DFT results

Task: estimate the GAM result for tetragonal HfZrCdAg (P4mm).
Answer: calculated bandgap 0.00 eV

Task: estimate the DFT (r2SCAN) result for tetragonal Na2PbGeTe4 (I-42m) (remark: doubtful).
Answer: average ε∞ 10.11 and n_avg (long-wavelength limit, mean over directions) 3.179

Task: estimate the DFT (LDA) result for tetragonal ordered Ta0.5Nb0.5Pd (P4/mmm).
Answer: formation energy -0.34 eV per atom

Task: estimate the DD-RSH-CAM result for rhombohedral GdCuO2 (R-3m) (remark: doubtful: the k-points may have missed a band edge, or a crossing of bands).
Answer: calculated bandgap 4.60 eV

Task: estimate the SCAN result for cubic LiAlC (F-43m).
Answer: hole effective mass (harmonic mean over directions) 0.420 mₑ

Q: What does DFT-PBEsol give for W5Cu (Cmmm)?
A: The wavenumber of the lowest-lying optical phonon at the Brillouin zone centre (negative if imaginary) is 73.91 cm^-1.

Task: estimate the DFT-PBEsol result for tetragonal Rh3Cu2In (P4/mmm).
Answer: formation energy -0.02 eV per atom

Experimentally, unstrained MgSiO3 (enstatite, Pbca) has a band gap of 8.8 eV (300 K, normal-incidence specular reflectance).
Q: What does hybrid DFT (HSE06) give for ilmenite-type magnesium metasilicate (+1.5% axial strain along [1-100] at fixed cross-section)?
A: The calculated Eg (direct) is 7.973 eV.